First-principles data

formula; symmetry; method; remark; result
rubidium titanium oxide Rb4TiO4; P-1; ensemble Monte Carlo (on r²SCAN's valleys corrected by HSE06); -; "maximum drift velocity of electrons at 600 K 0.937 10⁷ cm/s; field at which electrons reach 90% of their maximum velocity at 600 K 720 kV/cm; electron mobility along the field by Monte Carlo at 600 K 14 cm²/(V s); mean energy of electrons at 100 kV/cm and 600 K 0.088 eV; mean velocity of electrons over their first 50 nm at 100 kV/cm and 600 K 0.14 10⁷ cm/s; drift velocity of electrons at 100 kV/cm and 600 K 0.14 10⁷ cm/s"
barium mercury oxide Ba2HgO3; R-3m; ensemble Monte Carlo (on r²SCAN's valleys corrected by HSE06); still rising where the simulation ends; maximum drift velocity of electrons at 600 K 0.349 10⁷ cm/s